Calculated properties

Task: estimate the DFT-PBEsol result for KRuF6 (No. 149).
Answer: formation enthalpy -2.1 eV per atom

Q: What does HSE06+BSE give for LaCO (No. 12) (remark: doubtful)?
A: The binding energy E_b of the lowest-energy direct exciton is 0.520 eV and the n(589 nm) with excitonic effects is 2.185.

Task: estimate the SCAN+rVV10 result for BeCd2O3 (No. 44).
Answer: atomic volume 12 Å³/atom

Task: estimate the DFT-r2SCAN result for RuPt2 (I4/mmm).
Answer: DOS within ~0.2 eV of E_F 1.319 states/eV per atom, average electron speed at the Fermi level 4.175 10⁵ m/s, directionally averaged bare plasma frequency 7.464 eV, ħω_p,ab 7.927 eV, c-axis Drude plasma frequency 6.439 eV and ⟨ρλ⟩ (orientational average) 4.728 10⁻¹⁶ Ω m²